Simulation summary

PBE0-D3(BJ) on r2SCAN+rVV10 geometries run on amorphous Al2O3, reaction Al-O + H2O → Al-OH + H-O of one molecule with one Al-O bond, at one 1.72 Å bond picked for a low transition state, with the attacked Al bonded to 4 O, and the leaving O to 3 Al at angles of 127° and 148° to the bond (remark: the same calculation in r2SCAN+rVV10 missed its lab check on reaction energies; a learned potential made the glass; other bonds change too; the search is unsure in glasses with a metal; the attacked bond doesn't fully break; includes a lasting rearrangement of the glass) finished: reaction energy (from the free gas and the empty glass, negative if favourable) = -1.01 eV
PBEsol ΔSCF on r2SCAN+rVV10 geometries run on Ru(0001) (clean surface), surface Ru atom (bonded to 9 Ru, and to C of the adsorbate; level with the adsorbate-free surface's top heavy atom; one of 3 alike) beside the adsorbed product of the step Ru(dmbd)(CO)3 → C9H9O3Ru* + H* (Ru(dmbd)(CO)3 dissociates at a C-H bond of one of the diene's methyls; dmbd = 2,3-dimethylbutadiene), θ = 0.99 nm⁻² (remark: its lab check passed, but had no case like this; the product may have lower forms) finished: core-level Ru 3d5/2 binding energy (from the Fermi level, calibrated to one measured line) = 279.76 eV, core-level Ru 3d5/2 binding-energy shift (relative to the substrate's own line) = -0.23 eV
HSE06-D3(BJ)//r2SCAN+rVV10 run on amorphous HfO2 surface with an OH density of 6.7 nm⁻², reaction O-H* + Hf(NEtMe)4 → O-Hf(NEtMe)3* + HNEtMe (Hf(NEtMe)4 = tetrakis(ethylmethylamido)hafnium) at a full inhibitor layer of acetic acid (bound by AcOH + OH* → C2H3O2* + H2O; 6.7 per nm²), less one molecule per cell,, supercell area of 1.19 nm² (remark: not checked against measurements; a surface atom is drawn up, over an unknown barrier; from a constrained structure, not a true saddle; one patch of a glass that a learned potential made; the true top may be higher) finished: transition-state energy (relative to the separated reactants) = 0.18 eV, shift of the transition-state energy by the inhibitor (inhibited less uninhibited surface, each at its best site) = 2.37 eV
r2SCAN+rVV10 run on TiN(111) capped by 1 ML O in the next-layer N positions, with one in three O bearing H, full inhibitor layer of butylphosphonic acid (bound by BuPO3H2 → BuPO3H2*), lateral cell area 1.62 nm², 4.9 molecules per square nanometre (remark: some protons have moved) finished: mean Bader charge of a molecule's largest adsorbed fragment = 0.18 e, change in the cell's dipole moment from the uninhibited surface (positive if its positive end points outward) = 0.34 e Å